hexagonal NaCoGeO4 (P6_222, No. 180) was studied in PBE+U, where its maximum spin magnetic moment on a single atom equals 3.060 Bohr magnetons.
Within PBE+U, tetragonal PbGeZr2O6 (P4/mmm, No. 123) (remark: doubtful) is found to have an electron effective mass of 0.29 m_e.
rhombohedral ordered HgS0.2Te0.8 (R3m, No. 160) was studied in SevenNet-l3i5 (machine-learned potential), where its ΔH_f equals -0.14 eV per atom.
A sheet of InSbSTe2 was studied in GLLB-SC, where its calculated direct band gap equals 1.037 eV.